Within r2SCAN ΔSCF on r2SCAN+rVV10 geometries, an O atom (in C5H7O2; bonded to C, and to 2 Y of the surface) of reacted acetylacetone (enol) (split into C5H7O2 (on Y) and H (on O)) on bare bixbyite Y2O3(111) (coverage 0.52 per nm²) (remark: its lab check passed, but had no case like this; other products may be lower) is found to have a binding energy E$_{b}$ of the oxygen 1s level with respect to the vacuum level of the surface without adsorbates (calibrated to one measured line) of 536.61 eV, an O 1s CLS relative to the substrate component of 2.80 eV, an O 1s initial-state shift vs. the substrate line of 2.07 eV and a final-state contribution to the O 1s core-level shift relative to the substrate peak of 0.73 eV.
Within HSE06 ΔSCF on r2SCAN+rVV10 geometries, a surface O atom (bonded to 2 Hf, and to Hf of the adsorbate; 0.7 Å below the adsorbate-free surface's top heavy atom) beside the adsorbed product of the step O-H* + O-Hf(OtBu)3* → (O)2Hf(OtBu)2* + tBuOH (earlier: Hf(OtBu)4 binds at O-H and loses OtBu as tBuOH) on hydroxyl-covered monoclinic HfO$_{2}$(-111) with OH densities of 2.3 nm⁻² (terminal) and 2.3 nm⁻² (bridging) (adsorbed at an areal density of 0.76/nm²) (remark: its lab check passed, but had no case like this; the product may have lower forms) is found to have a binding energy E$_{b}$ of the oxygen 1s level with respect to the vacuum level of the surface without adsorbates (calibrated to one measured line) of 535.14 eV and an O 1s CLS relative to the substrate component of -0.06 eV.
Within r2SCAN ΔSCF on r2SCAN+rVV10 geometries, an O atom (bonded to H and C, and to Zn of the surface; donating an H bond to O) of intact adsorbed MeOH on ZnO(10-10) (wurtzite), fluorinated, 11.9 F per square nanometre (adsorbed at an areal density of 0.75/nm²) (remark: its lab check passed, but had no case like this; the surface is metastable, as it has a lower form) is found to have a binding energy E$_{b}$ of the oxygen 1s level with respect to the vacuum level of the surface without adsorbates (calibrated to one measured line) of 539.01 eV, an O 1s CLS relative to the substrate component of 1.84 eV, an O 1s initial-state shift vs. the substrate line of 0.15 eV and a final-state contribution to the O 1s core-level shift relative to the substrate peak of 1.69 eV.
Within HSE06 ΔSCF on r2SCAN+rVV10 geometries, a surface O atom (bonded to H and 2 Sn; level with the adsorbate-free surface's top heavy atom) beside reacted acetylacetone (enol) (split into C5H7O2 (on Sn) and H (on O)) on SnO$_{2}$(110) (rutile, clean surface) (adsorbed at an areal density of 0.78/nm²) (remark: its lab check passed, but had no case like this; other products may be lower) is found to have a binding energy E$_{b}$ of the oxygen 1s level with respect to the vacuum level of the surface without adsorbates (calibrated to one measured line) of 538.60 eV and an O 1s CLS relative to the substrate component of 1.60 eV.
Within PBEsol ΔSCF on r2SCAN+rVV10 geometries, a surface O atom (bonded to 2 La, and to Zr of the adsorbate; 0.2 Å below the adsorbate-free surface's top heavy atom) beside the adsorbed product of the step O-Zr(NMe2)3* + H2O → O-Zr(NMe2)2(OH)* + HNMe2 (earlier: Zr(NMe2)4 binds at O-H and loses NMe2 as HNMe2) on hydroxylated hexagonal La2O3(0001), with 10.0 OH per nm² (coverage 0.83 per nm²) (remark: its lab check passed, but had no case like this; one of several forms of this termination; the surface is metastable, as it has a lower form; the product may have lower forms; a little less sure, as it converged slowly) is found to have a binding energy E$_{b}$ of the oxygen 1s level with respect to the vacuum level of the surface without adsorbates (calibrated to one measured line) of 532.61 eV.
An O atom (bonded to H and C, and to Ti of the surface; donating an H bond to Cl) of intact adsorbed MeOH on chlorinated rutile TiO2(110), with 2.6 terminal Cl and 2.6 bridging Cl per nm² (adsorbed at an areal density of 0.87/nm²) was studied in HSE06 ΔSCF on r2SCAN+rVV10 geometries (remark: its lab check passed, but had no case like this), where its binding energy E$_{b}$ of the oxygen 1s level with respect to the vacuum level of the surface without adsorbates (calibrated to one measured line) equals 539.42 eV and its O 1s CLS relative to the substrate component equals 2.75 eV.
Within PBEsol ΔSCF on r2SCAN geometries, an O atom (bonded to 1 Hf at 2.06 Å and 3 W at 2.08 to 2.19 Å; 2.9 Å from the defect's centre; 1.3 Å outside the electrode's outer plane) at C on O's site (1.5 Å outside the electrode's outer plane) in a stack of W(110)/m-HfO$_{2}$(010)/W(110) MIM structure with 5.6 added oxygen atoms per nm² (remark: atoms' shifts narrowly missed their lab check; one small model of the interface; the oxide's binding energies are probably too high) is found to have a Fermi-level-referenced O 1s binding energy (calibrated with one measured line) of 531.69 eV.
An O atom (in C9H24N3O3Zr; bonded to H and O) of the adsorbed product of the step O-Zr(NEtMe)3* + O3 → O-Zr(NEtMe)2(NMeCHMe-OOOH)* (earlier: Zr(NEtMe)4 binds at O-H and loses NEtMe as HNEtMe) on hydroxylated α-cristobalite SiO$_{2}$(101) (single silanols, 4.9 OH/nm²) (adsorbed at an areal density of 0.61/nm²) was studied in r2SCAN ΔSCF on r2SCAN+rVV10 geometries (remark: its lab check passed, but had no case like this; the product may have lower forms; less sure, as electrons probably drifted into a level that the hole pulls down), where its binding energy E$_{b}$ of the oxygen 1s level with respect to the vacuum level of the surface without adsorbates (calibrated to one measured line) equals 539.30 eV, its O 1s CLS relative to the substrate component equals 1.33 eV and its final-state contribution to the O 1s core-level shift relative to the substrate peak equals -0.50 eV.
Within PBEsol ΔSCF on r2SCAN+rVV10 geometries, a surface O atom (bonded to H and 2 Al, and to Ir of the adsorbate; donating an H bond to O; 0.1 Å above the adsorbate-free surface's top heavy atom; one of 2 alike) beside the adsorbed product of the step O-H* + Ir(acac)3 → O-Ir(acac)2* + Hacac on hydroxyl-terminated α-Al$_{2}$O$_{3}$(0001) at a bridging OH coverage of 15.3 nm⁻² (adsorbed at an areal density of 0.73/nm²) (remark: its lab check passed, but had no case like this; the product may have lower forms) is found to have a binding energy E$_{b}$ of the oxygen 1s level with respect to the vacuum level of the surface without adsorbates (calibrated to one measured line) of 536.16 eV and an O 1s CLS relative to the substrate component of 1.82 eV.
An O atom (in H3OSi; bonded to H and Si) of reacted SiH3(OH) (split into H3OSi (on Cu) and H (on Cu)) on Cu(111) (clean surface) (adsorbed at an areal density of 1.14/nm²) was studied in r2SCAN ΔSCF on r2SCAN+rVV10 geometries (remark: its lab check passed, but had no case like this; other products may be lower), where its O 1s BE (vs. E$_{F}$, one-point calibration to experiment) equals 531.42 eV.
An O atom (bonded to 3 Al at 1.81 to 1.99 Å and 1 Ta at 2.19 Å; 2.0 Å into the amorphous Al2O3 from the electrode's outer plane) in a stack of metal-insulator-metal stack (amorphous Al$_{2}$O$_{3}$, TaN(001) electrodes) was studied in LAK ΔSCF on r2SCAN geometries (remark: atoms' shifts narrowly missed their lab check; one small model of the interface; the stack has a lower, rebuilt form; the oxide's binding energies are probably too high), where its Fermi-level-referenced O 1s binding energy (calibrated with one measured line) equals 532.36 eV.
A surface O atom (bonded to H and 2 Zr, and to Co of the adsorbate; donating an H bond to O; 0.3 Å below the adsorbate-free surface's top heavy atom) beside reacted dicobalt hexacarbonyl tert-butylacetylene (rearranged) on hydroxylated (-111) surface of monoclinic ZrO$_{2}$ with 4.5 bridging OH groups per nm² (adsorbed at an areal density of 0.75/nm²) was studied in PBEsol ΔSCF on r2SCAN+rVV10 geometries (remark: its lab check passed, but had no case like this; other products may be lower), where its binding energy E$_{b}$ of the oxygen 1s level with respect to the vacuum level of the surface without adsorbates (calibrated to one measured line) equals 536.41 eV and its O 1s CLS relative to the substrate component equals 1.58 eV.
An O atom (bonded to H and C; donating an H bond to O) of intact adsorbed 2,2,6,6-tetramethyl-3,5-heptanedione (enol) on (2×2)-O_hcp/Ru(0001) at θ_O = 0.25 (adsorbed at an areal density of 0.57/nm²) was studied in r2SCAN ΔSCF on r2SCAN+rVV10 geometries (remark: its lab check passed, but had no case like this), where its O 1s BE (vs. E$_{F}$, one-point calibration to experiment) equals 532.76 eV.
An O atom (in C10H9Co2O4; bonded to C; O-C 1.17 Å; one of 2 alike) of reacted dicobalt hexacarbonyl tert-butylacetylene (split into C10H9Co2O4 (on Ir), 2 × CO (on Ir) and H (on Ir)) on Ir(111) (clean surface) (adsorbed at an areal density of 0.63/nm²) was studied in RPBE ΔSCF on r2SCAN+rVV10 geometries (remark: its lab check passed, but had no case like this; other products may be lower), where its O 1s BE (vs. E$_{F}$, one-point calibration to experiment) equals 530.91 eV.
Within HSE06 ΔSCF on r2SCAN+rVV10 geometries, a surface O atom (bonded to 2 Ta, and to Zr of the adsorbate; 1.6 Å below the adsorbate-free surface's top heavy atom) beside the adsorbed product of the step O-H* + Zr(NEtMe)4 → O-Zr(NEtMe)3* + HNEtMe on amorphous Ta$_{2}$O$_{5}$ bearing 4.7 OH groups per square nanometer (adsorbed at an areal density of 0.79/nm²) (remark: its lab check passed, but had no case like this; one small patch, and a learned potential made the glass; the surface is metastable, as it has a lower form; the product may have lower forms) is found to have a binding energy E$_{b}$ of the oxygen 1s level with respect to the vacuum level of the surface without adsorbates (calibrated to one measured line) of 535.04 eV and an O 1s CLS relative to the substrate component of -0.28 eV.
A surface O atom (bonded to H and Ga, and to Mg of the adsorbate; 0.2 Å below the adsorbate-free surface's top heavy atom; one of 2 alike) beside the adsorbed product of the step O-H* + MgCp2 → O-Mg(C5H5)* + CpH on hydroxyl-covered β-Ga$_{2}$O$_{3}$(010) slab with 5.8 terminal and 5.8 bridging OH per nm² of surface (adsorbed at an areal density of 0.73/nm²) was studied in HSE06 ΔSCF on r2SCAN+rVV10 geometries (remark: its lab check passed, but had no case like this; the product may have lower forms), where its binding energy E$_{b}$ of the oxygen 1s level with respect to the vacuum level of the surface without adsorbates (calibrated to one measured line) equals 537.04 eV and its O 1s CLS relative to the substrate component equals 1.29 eV.
A surface O atom (bonded to Al, and to In of the adsorbate; accepting an H bond from N, accepting an H bond from O; level with the adsorbate-free surface's top heavy atom) beside the adsorbed product of the step O-H* + InMe3 → O-InMe2* + CH4 on AlN(10-10), with one OH on each top Al and one H on each top N (coverage 1.08 per nm²) was studied in r2SCAN ΔSCF on r2SCAN+rVV10 geometries (remark: its lab check passed, but had no case like this; the surface is metastable, as it has a lower form; the product may have lower forms), where its binding energy E$_{b}$ of the oxygen 1s level with respect to the vacuum level of the surface without adsorbates (calibrated to one measured line) equals 534.08 eV.
A surface O atom (bonded to 5 Mg, and to B of the adsorbate; 0.2 Å above the adsorbate-free surface's top heavy atom) beside intact adsorbed BF3 on clean MgO(100) (adsorbed at an areal density of 0.71/nm²) was studied in HSE06 ΔSCF on r2SCAN+rVV10 geometries (remark: its lab check passed, but had no case like this), where its binding energy E$_{b}$ of the oxygen 1s level with respect to the vacuum level of the surface without adsorbates (calibrated to one measured line) equals 535.76 eV and its O 1s CLS relative to the substrate component equals 2.06 eV.
Within r2SCAN ΔSCF on r2SCAN+rVV10 geometries, a surface O atom (bonded to 3 In, and to Ga of the adsorbate; 0.4 Å below the adsorbate-free surface's top heavy atom) beside the adsorbed product of the step O-GaMe2* + H2O → O-GaMe(OH)* + CH4 (earlier: GaMe3 binds at O-H and loses Me as CH4) on hydroxylated cubic bixbyite In$_{2}$O$_{3}$(111) (3.4 bridging OH/nm²) (adsorbed at an areal density of 0.56/nm²) (remark: its lab check passed, but had no case like this; the product may have lower forms) is found to have a binding energy E$_{b}$ of the oxygen 1s level with respect to the vacuum level of the surface without adsorbates (calibrated to one measured line) of 534.38 eV, an O 1s CLS relative to the substrate component of 0.51 eV, an O 1s initial-state shift vs. the substrate line of 0.21 eV and a final-state contribution to the O 1s core-level shift relative to the substrate peak of 0.30 eV.
An O atom (in CO; bonded to C, and to 2 Ta of the surface) of reacted W(CO)6 (split into C5O5W (on Ta) and CO (on Ta)) on bare Ta(110) (coverage 0.81 per nm²) was studied in PBEsol ΔSCF on r2SCAN+rVV10 geometries (remark: its lab check passed, but had no case like this; other products may be lower), where its O 1s BE (vs. E$_{F}$, one-point calibration to experiment) equals 531.87 eV.
An O atom (in ClMoO2; bonded to Mo, and to 2 Mo of the surface) of the adsorbed product of the step MoO2Cl2 → MoO2Cl* + Cl* on (110) surface of molybdenum with a 2×1 superstructure of oxygen in threefold hollows at half-monolayer coverage (adsorbed at an areal density of 0.89/nm²) was studied in PBEsol ΔSCF on r2SCAN+rVV10 geometries (remark: its lab check passed, but had no case like this; the product may have lower forms), where its O 1s BE (vs. E$_{F}$, one-point calibration to experiment) equals 530.70 eV.
Within r2SCAN ΔSCF on r2SCAN+rVV10 geometries, a surface O atom (bonded to Ga and In, and to Hf of the adsorbate; 0.4 Å below the adsorbate-free surface's top heavy atom) beside reacted Hf(NEtMe)4 (turned into C12H33HfN4 (with H from the slab, on Ga and O)) on amorphous InGaZnO4 with 6.9 OH per nm² (coverage 0.43 per nm²) (remark: its lab check passed, but had no case like this; one small patch, and a learned potential made the glass; the surface is metastable, as it has a lower form; other products may be lower) is found to have a binding energy E$_{b}$ of the oxygen 1s level with respect to the vacuum level of the surface without adsorbates (calibrated to one measured line) of 534.54 eV, an O 1s CLS relative to the substrate component of 0.00 eV, an O 1s initial-state shift vs. the substrate line of -0.25 eV and a final-state contribution to the O 1s core-level shift relative to the substrate peak of 0.25 eV.
A surface O atom (bonded to Si; accepting an H bond from N; 0.1 Å above the adsorbate-free surface's top heavy atom) beside reacted Sn(NMe2)4 (turned into C8H26N4Sn (with H2 from the slab, on Ge)) on Si$_{0.5}$Ge$_{0.5}$(100) slab with one Si-bound OH and one Ge-bound H per dimer, alternating between the two sides of the row (adsorbed at an areal density of 0.82/nm²) was studied in PBEsol ΔSCF on r2SCAN+rVV10 geometries (remark: its lab check passed, but had no case like this; one random arrangement of the alloy; other products may be lower), where its binding energy E$_{b}$ of the oxygen 1s level with respect to the vacuum level of the surface without adsorbates (calibrated to one measured line) equals 533.32 eV.
A surface O atom (bonded to H and Ga; accepting an H bond from O, donating an H bond to O; 0.1 Å below the adsorbate-free surface's top heavy atom; one of 2 alike) beside the adsorbed product of the step O-H* + ZnEt2 → O-ZnEt* + C2H6 on GaN(0001), with OH on three in four of the top Ga atoms and H2O on the rest (coverage 0.95 per nm²) was studied in PBEsol ΔSCF on r2SCAN+rVV10 geometries (remark: its lab check passed, but had no case like this; the slab has an unscreened polarization field; the surface is metastable, as it has a lower form; the slab's own field lowers the top's lines by roughly 0.2 eV against the substrate's; the product may have lower forms), where its binding energy E$_{b}$ of the oxygen 1s level with respect to the vacuum level of the surface without adsorbates (calibrated to one measured line) equals 536.41 eV.